DFT results

r²SCAN run on tetragonal Cu2AuGaSe4 in I-42m, #121 finished: calculated bandgap energy = 0.00 eV